Computed values

formula	symmetry	system	functional	electron effective mass m* [mₑ]
K2CP2	C2/m	-	r2SCAN meta-GGA	1.17
C6H4S4	P21/c	under 4.5 GPa	HSE06+D3(BJ)	0.97
K2BaTa2O7	I4/mmm	at the lattice parameters of K2SrTa2O7	HLE17	0.50
Rb2MgCdF6	Fm-3m	-2% biaxial strain parallel to (001)	HSE06 hybrid DFT	0.52